amorphous In-Ga-Zn-O (In:Ga:Zn = 4:1:1), O atom (of those within 4 Å) whose 1s level changes most at an O vacancy holding one H (charge +1) | LAK ΔSCF on r²SCAN geometries (remark: not checked against measurements; a learned potential made the glass; some sites include a lasting rearrangement of the glass) | 1-sigma scatter of the oxygen 1s core-electron binding energy shift (ΔCEBE) across 21 sites 0.39 eV
amorphous In-Ga-Zn-O (In:Ga:Zn = 1:3:6), O atom (of those within 4 Å) whose 1s level changes most at interstitial H (charge -1) | r²SCAN ΔSCF (remark: not checked against measurements; a learned potential made the glass; some sites include a lasting rearrangement of the glass; most sites probably have a lower form) | 1-sigma scatter of the oxygen 1s core-electron binding energy shift (ΔCEBE) across 32 sites 0.46 eV
amorphous InGaZnO4 quenched at 3 K/ps, O atom (of those within 4 Å) whose 1s level changes most at an O vacancy (charge +2) | r²SCAN ΔSCF (remark: not checked against measurements; a learned potential made the glass; some sites aren't minima in HSE06; some sites include a lasting rearrangement of the glass) | 1-sigma scatter of the oxygen 1s core-electron binding energy shift (ΔCEBE) across 38 sites 0.38 eV
amorphous indium gallium oxide with an atomic In:Ga ratio of 3:1, hydroxyl's O at interstitial H (charge +1) | HSE06 ΔSCF on r²SCAN geometries (remark: a learned potential made the glass; some sites aren't minima in HSE06; some sites include a lasting rearrangement of the glass) | 1-sigma scatter of the oxygen 1s core-electron binding energy shift (ΔCEBE) across 33 sites 0.39 eV